- Sc6GaN7 (#12): SevenNet-0 (machine-learned potential) bulk modulus 200 GPa
- CaZrB4C4 (#83): MACE-MPA-0 (machine-learned potential) bulk modulus 206 GPa
- TiCoCuAg (#99): PET-OMat-S (machine-learned potential) bulk modulus 125 GPa
- ZrTaSi2 (#26): PET-OMat-S (machine-learned potential) bulk modulus 165 GPa
- Fe2CoMn (#44): PET-OMat-S (machine-learned potential) bulk modulus 186 GPa
- BeTe3 (#113): GGA-PBEsol (remark: doubtful: the cell is unstable against strain in DFT) bulk modulus 30 GPa
- AgHg2GaO4 (P2/m): MACE-MPA-0 (machine-learned potential) bulk modulus 80 GPa
- W2NiAl5 (#123): EAM (force field) bulk modulus 122 GPa
- cubic YSn3: LDA bulk modulus 69 GPa
- SbTe (#164): LDA bulk modulus 45 GPa
- CoCu (#194): PET-OMat-S (machine-learned potential) bulk modulus 170 GPa
- CsPbCl2I (#47): PET-MAD-S 1.6 (machine-learned potential) bulk modulus 17 GPa